| formula | symmetry | case | functional | result |
|---|---|---|---|---|
| ordered Sn0.4375Si0.5625 | R3m, rhombohedral | (0001) plane strained biaxially by -3% | GFN1-xTB (tight binding) | strain energy 13.89 meV atom⁻¹; half-trace of the in-plane stress tensor (compression negative) -2.914 GPa |
| Co3 Mn3 Pt2 | P-4m2, tetragonal | +1% uniaxial deformation along [001], cell otherwise fixed | PET-OMat-S (machine-learned potential) | strain energy 0.940 meV atom⁻¹; uniaxial tensile stress (negative in compression) 2.054 GPa |